Calculated properties

Ti6CuGa2 (P-62m), (10-10) surface, 12.6 Å film
functional: HSE06
D(E) averaged from about 0.2 eV below to about 0.2 eV above EF: 0.750 states/eV per atom

K1 Te2 Y1 (10-10) surface (R-3m), slab thickness = 7.7 Å
functional: PBEsol
ionisation energy: 4.46 eV

Ge2 Pd2 Pt1 (Cmc21)
functional: PBEsol
minimum optical phonon frequency ω_min at the Γ point (imaginary modes negative): 38.87 cm^-1

Ag1 F6 Fr2 Ga1 (Fm-3m), neutral Ag self-interstitial (Ag(i)), 30-atom simulation cell
functional: r²SCAN
computed widest gap in the density of states around EF: 2.482 eV
computed occupied-unoccupied gap: 0.000 eV

B2 Mn3 (P4/mbm)
functional: r²SCAN
computed energy gap: 0.00 eV

Bi2 Ge1 Se4 (R-3m)
functional: HSE06
computed lowest direct band-gap energy E_dir: 0.860 eV

Mg2Cd3S3Se2 (Imm2), (100) surface, 8.3 Å film
functional: SG4
remark: doubtful: it includes the strain energy of another functional's geometry
surface formation energy: 0.41 J/m^2

Sr2PdO4 (Pbam), (010) surface, 9.8 Å film
functional: OFR2
ionisation energy: 3.56 eV

F6 In1 Ni1 (10-10) surface (R-3), slab thickness = 4.4 Å
functional: PBEsol
net magnetization: 0.29 μB per atom

B2 Cu2 O6 Sr1 (I4/mcm), Al-on-B substitution (Al(B)), site fraction 1/8
functional: PBEsol
remark: not the ground state; doubtful: two programs disagree under PBEsol
net μ_spin per cell: 8 μ_B

Ca6NiSb2 (P-62m), (10-10) surface, 21.4 Å film
functional: r²SCAN
D(E) averaged from about 0.2 eV below to about 0.2 eV above EF: 0.558 states/eV per atom

Co1 Ni3 Pt2 (11-20) surface (P3m1), slab thickness = 7.9 Å
functional: HSE06
remark: doubtful: it includes the strain energy of another functional's geometry
surface formation energy: 1.87 J/m^2

Al1 Au2 Ba6 (Fmmm)
functional: r²SCAN
D(E) averaged from about 0.4 eV below to about 0.4 eV above EF: 0.850 states/eV per atom

Cd1 Hg1 Se3 Zn1 (010) surface (Cm), slab thickness = 10.5 Å
functional: LDA
remark: doubtful: it includes the strain energy of another functional's geometry
surface formation energy: 0.48 J/m^2

Fe1 Ga1 Mn2, thin film exposing the (110) face, about 8 Å thick, with tin in place of the outermost gallium
functional: rMS-RPBEl
remark: doubtful
work function: 4.32 eV

VRh6Ga (P4/mmm), neutral Rh vacancy (next to 2 Ga, 8 Rh and 2 V), 32-atom cell
functional: HSE06
D(E) averaged from about 0.4 eV below to about 0.4 eV above EF: 0.564 states/eV per atom

Co1 Ni1 Pt2 (R-3m)
functional: PBEsol
D(E) averaged from about 0.2 eV below to about 0.2 eV above EF: 1.117 states/eV per atom
mean Fermi velocity ⟨vF⟩: 3.624 10⁵ m/s
spin polarization around the Fermi energy: -61.12 %
highest spin magnetic moment among all atomic sites: 1.919 μ_B

Pd5 Se1 (010) surface (C2/m), slab thickness = 8.7 Å
functional: PBEsol
D(E) averaged from about 0.2 eV below to about 0.2 eV above EF: 0.938 states/eV per atom

La2 Pd1 Rh2, thin film exposing the (100) face, with a thickness of about 9 Å, orientation given in the ordered crystal's own axes
functional: HSE06
computed energy gap: 0.00 eV

α-titanium trichloride, nanosheet, layer count 2
functional: rev-vdW-DF2
cleavage energy: 0.24 J/m^2

Al3 Pt12 Ta1 (P4/mmm), neutral Pt on the Al site (Pt(Al)) (site 2 of 2), pure-element reservoirs, 32-atom supercell
functional: MS1
remark: doubtful: it includes the strain energy of another functional's geometry
E_f: 3.43 eV

Ge1 S7 Sb4 (P-3m1), neutral Ge self-interstitial (Ge(i)), 36-atom simulation cell
functional: rev-vdW-DF2
displacement d_max of the most displaced host atom: 1.957 Å

Sr2Zn3Ga4Ge (P-4m2)
functional: N12
D(E) averaged from about 0.4 eV below to about 0.4 eV above EF: 0.325 states/eV per atom

Ga1 Ni1 Sn1 (F-43m), neutral Sn self-interstitial (Sn(i)), pure-element reservoirs, 24-atom supercell
functional: r²SCAN
E_f: 3.23 eV

Cs1 Rb1 Sb1 Tl1 (Imm2)
functional: PET-OMat-S (machine-learned potential)
atomic volume: 45.5 Å³/atom

In1 Ni6 V1 (P4/mmm)
functional: r²SCAN
a: 3.612 Å
lattice parameter c: 7.188 Å
ρ_calc: 9.168 g/cc
mean nearest-neighbour (NN) spacing: 2.478 Å
mean separation ⟨d⟩ between vanadium and its 12 closest neighbors: 2.486 Å

Ba4 Se1 Te3 (Pmmm), As-on-Te substitution (As(Te)) (site 2 of 2), site fraction 1/12
functional: r²SCANh
computed widest gap in the density of states around EF: 1.117 eV
computed occupied-unoccupied gap: 0.957 eV
net μ_spin per cell: 1 μ_B
highest spin magnetic moment among all atomic sites: 0.667 μ_B

In1 S4 Sc8 (I4/m)
functional: PBEsol
D(E) averaged from about 0.4 eV below to about 0.4 eV above EF: 0.664 states/eV per atom

bismuth niobate (BiNbO4) (Cmc21), (110) slab, slab thickness = 3.8 Å
functional: SevenNet-0 (machine-learned potential)
surface formation energy: 0.34 J/m^2

Co5 Mo2 Rh1 (Amm2)
functional: HISS
computed energy gap: 0.00 eV

LaIrAl (Pnma), neutral Ir vacancy, 24-atom cell
functional: r²SCAN
displacement d_max of the most displaced host atom: 0.210 Å

Fe5 Ni3 (Cmmm), neutral Ni vacancy (V(Ni)) (next to 10 Fe and 2 Ni), nickel-rich, 32 atoms/cell
functional: PBEsol
E_f: 2.31 eV